First-principles data

compound; symmetry; case; experimental value; functional; remark; result
anhydrite III (CaSO₄); P6₄22; magnesium replacing calcium (Mg_Ca), substitution level 1/6; -; DFT-r2SCAN; -; "lattice parameter a 6.931 Å; unit-cell parameter c 6.266 Å; mean dopant–neighbour distance over the 8 closest atoms 2.413 Å; ΔV/V (per-atom volumes) -2.589 %"
(110) Al₈Ag surface; I4/mmm; 12.1 Å thin film; -; r2SCAN+SOC; -; vacuum work function 4.5 eV
W₃TaS₄Se₄; Imm2; neutral tantalum self-interstitial (Taᵢ), calculated in a cell of 24 atoms; -; r2SCAN+D3(BJ); doubtful: the cells may differ in a second way, such as a distortion that only some of them made, so their differences needn't come from the stated change; maximum displacement of a host atom from its unrelaxed position 0.923 Å
Al₂ZnTa; P4/mmm; tin replacing tantalum (Sn_Ta), substitution level 1/8; -; DFT-HSE06; -; energy of substitution 2.5 eV
SiGe; C2; -; Si0.5Ge0.5 (alloy, amorphous): optical gap = 1.43 eV (film, hydrogenated a-Si,Ge:H, about 50 at.% Ge, magnetron sputtered, Tauc plot); DFT-PBEsol; -; "calculated largest energy gap near the Fermi level 0.377 eV; calculated energy separation between the highest filled and lowest empty states 0.377 eV"
Sb₄SiSe₂S₆; R3m; -; -; MS2; -; heat of formation -0.3 eV/atom
(11-20) CoRaO₆At surface; P312; 10.4 Å thin film; -; SCAN+rVV10; -; calculated direct gap E_g,dir 0.609 eV
Hf5NbFe4; P4/mmm; (101) surface, 9.2 Å film; -; DFT-r2SCAN; doubtful; magnetization M 0.5 μB/atom
Al₆CuCo₅; Cmmm; -; -; SevenNet-l3i5 (machine-learned potential); -; "G_VRH 70.74 GPa; VRH-averaged elastic modulus E 186.1 GPa; Poisson's ratio (Voigt–Reuss–Hill average) 0.315; polycrystalline longitudinal sound velocity 6.578 km/s; transverse sound velocity v_t of the polycrystalline aggregate 3.417 km/s; θ_D from elastic constants 499.0 K"
Ba2HoNbO6; Fm-3m; (110) surface, 11.9 Å film; -; DFT-PBEsol; -; EA 4.0 eV
In₂Pt; Fm-3m; rhodium replacing indium (Rh_In), substitution level 1/16; -; rev-vdW-DF2; doubtful; N(E) within ~0.4 eV of E_F 0.379 states/eV per atom
(11-20) NiPdIr₂ surface; R-3m; 4.0 Å thin film; -; MACE-MPA-0 (machine-learned potential); -; surface energy σ 2.2 J m-2
(010) PdMgF₄ surface; Cmmm; 6.7 Å thin film; -; DFT-HSE06; doubtful; EA 7.2 eV
Mg13Mn; C2/m; -; -; DFT (LDA); not the ground state; magnetization M 0.2 μB/atom
Cr₂Ta; Fd-3m; -; -; PBEsol+DMFT; -; "largest persistent d-electron local moment in the paramagnet 0.200 μB; largest equal-time local magnetic moment of any d shell 1.972 μB"
orthorhombic LaGaO3; Pnma; C substituting for O (site 1 of 2), 1 in 24; -; PBEsol+D3(BJ); -; calculated energy separation between the highest filled and lowest empty states 0.926 eV
Mo₂Ta₂S₃Se₅; Cm; -; -; rev-vdW-DF2; -; heat of formation -0.9 eV/atom
(010) SnAu₃Mg₂Sr₃ surface; Amm2; 20.2 Å thin film; -; N12; doubtful: it includes the strain energy of another functional's geometry; surface energy σ 0.8 J m-2
IrCaSr₂; Pnma; -; -; AM05; -; N(E) within ~0.4 eV of E_F 0.557 states/eV per atom
CaHf2Ni9; R-3m; neutral Hf-on-Ni antisite (site 2 of 3), 36-atom cell; -; DFT-HSE06; -; "N(E) within ~0.4 eV of E_F 0.413 states/eV per atom; spin polarization near the Fermi level -5.04 %; net magnetic moment of the simulation cell (spin only) 6.514 μB; largest on-site spin moment 0.883 μB"
(100) CaCsBr₃ surface; Cmcm; 8.6 Å thin film; -; DFT-HSE06; -; EA 2.1 eV
(10-10) PbCs₂Cl₆ surface; P-3m1; 18.9 Å thin film; -; r2SCAN+D3(BJ); -; ionisation energy 6.7 eV
CdGeP₂ chalcopyrite; -; bismuth replacing germanium (Bi_Ge), substitution level 1/10; -; TASK; -; calculated energy separation between the highest filled and lowest empty states 0.320 eV
Al2TeSeS3; Cm; -; -; r2SCAN+D3(BJ); -; heat of formation -0.7 eV/atom